Computed values

compound	space group	theory	DOS within ~0.2 eV of E$_{F}$ [states/eV per atom]	average Fermi velocity [10⁵ m/s]
AuSnSb2	Cmmm	vdW-DF3-opt2	0.467	9.091